Calculated properties

Compound & Space group & Case & Method & Remark & Result \\
\hline
Mg2Tl & P-62m, #189 & r2SCAN-relaxed structure & PBEsol + Boltzmann transport with a constant mean free path & the same calculation in r2SCAN missed its lab check & Hall carrier density at 295 K from the absolute value of the average Hall coefficient 7.85 ×10²² cm⁻³; μ_Hall/ℓ (T = 295 K, MFP ℓ in nm) 0.553 cm2/V·s \\
gas-phase dissociative electron attachment e⁻ + GaCpMe → GaMe + Cp⁻ & - & - & CCSD(T)//ωB97X-D3(BJ) & not checked against measurements & thermochemical threshold Eth(0 K) -0.57 eV \\
a-GaZnO (Ga:Zn = 1:1) & - & O atom (bonded to 2 Ga and 1 Zn; 2.94 Å from the defect) at interstitial H (charge -1; as H on metal; nearest metals Zn at 1.7 Å, Zn at 1.9 Å, Ga at 2.4 Å, Ga at 3.2 Å and Zn at 3.3 Å) & HSE06 on r²SCAN geometries & such values missed their lab check; a learned potential made the glass; usually not the lowest form at this charge & ¹⁷O quadrupole coupling C_Q (eQV_zz/h) 4.99 MHz \\
Zn at the (11-23)[1-100] symmetric tilt grain boundary in hcp Ru & - & substituting on the most compressed Ru site, one solute atom per 0.83 nm² & DFT-r2SCAN & this method missed its lab check & segregation energy from substitutional solution in bulk ruthenium (negative when the solute is bound) -0.27 eV \\
bare Ru(0001) versus β-Si3N4(0001) with 6.0 OH and 6.0 NH per nm² & - & initial uptake of bis(ethylcyclopentadienyl)ruthenium after the inhibitor 3-hexyne (100 Pa; a full layer wherever it stays), precursor at 10 Pa & transition-state theory on rev-vdW-DF2//r²SCAN+rVV10 (no better than guessing on published processes) & this method missed its lab check on sticking probabilities; first steps on ideal surfaces, not a film's selectivity; the slab has a lower form; this approach missed its lab check on selectivity; uptake on Ru(0001) is rough & base-10 logarithm of the Ru(0001)-to-hydroxylated-Si3N4 uptake rate ratio at 150 °C 2.2; base-10 logarithm of the Ru(0001)-to-hydroxylated-Si3N4 uptake rate ratio at 250 °C 0.5; base-10 logarithm of the Ru(0001)-to-hydroxylated-Si3N4 uptake rate ratio at 350 °C -0.6 \\
In0.5Ga0.5P(001)-2×2:H & - & reaction InCH3(g) + H* → InH(CH3)* (insertion in a surface bond) at a surface P atom, 1 H/dimer, cell area 1.28 nm² & RPBE//r²SCAN+rVV10 & not checked against measurements; one random arrangement of the alloy & barrier height referenced to the adsorbed state 0.64 eV; transition-state energy relative to the separated reactants 0.48 eV; barrier for the reverse reaction 0.97 eV \\
alpha-Ge & - & lattice vacancy (V_Ge), at the measured lattice, charge -1, spin 1/2, about Cs symmetry, nucleus: Ge with 4 Ge at 2.45 to 2.47 Å, 4.21 Å from the atom with the most spin & PBEsol on HSE06 geometries & probably depends on the cell's size; sensitive to the k-mesh & net unpaired spin inside the atomic Voronoi polyhedron 0.026 electrons \\
amorphous form of Ga2O3 & - & Ga atom (neighbours O at 1.85, 1.89, 1.95 and 2.02 Å; H at 1.64 Å; nearest metal Ga at 3.17 Å; 1.64 Å from the defect) at interstitial H (charge -1; as H on metal; nearest metals Ga at 1.6 Å, Ga at 1.7 Å, Ga at 2.5 Å, Ga at 2.6 Å and Ga at 3.2 Å) & r²SCAN ΔSCF & not checked against measurements; a learned potential made the glass; usually not the lowest form at this charge; without the cell's charged background, about 0.2 eV higher per unit of positive charge & core-electron binding energy shift ΔCEBE of Ga 2p from the Ga mean in the defect-free film -0.30 eV \\
Ir/Ti/Ir trilayer of fcc Ir(111) and hcp Ti(0001), the Ti being 4 atomic planes thick & - & stack listed bottom to top, 16:13:16 surface unit cells, maximum strain 1.8%, twist between close-packed rows of successive crystals 14° then 14°, leads twinned & PBEsol + Landauer transport & the same calculation in r2SCAN missed its lab check on sharp joins of pure metals; an idealized interface & area-specific resistance 2.22 fΩ m²; average electron reflection coefficient 81.0 %; Landauer–Büttiker conductance per unit area 0.3649 ×10¹⁵ S/m² \\
the gas-phase reaction AsH2(NHtBu) → AsH + tBuNH2 & - & - & r²SCAN-D4//PBE0-D3(BJ) & not checked against measurements & reaction enthalpy at 298 K 117.0 kJ mol⁻¹ \\
gas-phase ion-pair formation e⁻ + BMe(NH2)2 → B(NH2)2⁺ + CH3⁻ + e⁻ & - & - & PBE0-D3(BJ)//ωB97X-D3(BJ) & not checked against measurements & thermochemical threshold Eth(0 K) 10.30 eV \\
amorphous In-Ga-Zn oxide (In:Ga:Zn = 1:4:1) & - & O atom (bonded to 3 Ga; 1.70 Å from the defect) at interstitial H (charge -1; as a hydroxyl; nearest metals Ga at 2.4 Å, In at 2.4 Å, Ga at 2.6 Å, Ga at 2.7 Å and Ga at 3.3 Å) & DFT-r2SCAN & such values missed their lab check; a learned potential made the glass; metals trap two of the electrons, and in HSE06 such forms are almost never as stable as charge +1; includes a lasting rearrangement of the glass; the sign means little, as η is near 1 & ¹⁷O quadrupole coupling C_Q (eQV_zz/h) 2.46 MHz; asymmetry parameter of the nuclear quadrupole interaction 0.96 \\